DFT results

Q: What does HSE06 give for the Mg_{Hf}–F_{O} complex in monoclinic HfO2 (space group P2_1/c) (charge 0, spin 1/2, on the O site with 3 Hf at a mean 2.08 Å, about C1 symmetry, nucleus: O with 1 Mg at 2.17 Å and 2 Hf at 2.17 to 2.23 Å, with the most spin) (remark: this charge is never the stable one)?
A: The isotropic ¹⁷O hyperfine coupling a is -44.2 MHz, the axial ¹⁷O hyperfine coupling b (A∥ = a + 2b) is -127 MHz, the quadrupole coupling eQVzz/h of ¹⁷O is -15.0 MHz, the field-gradient asymmetry η is 0.08, the net spin on the atom (in its Voronoi cell) is 0.862 electrons and the net s spin on the atom (in its PAW sphere) is 0.012 electrons.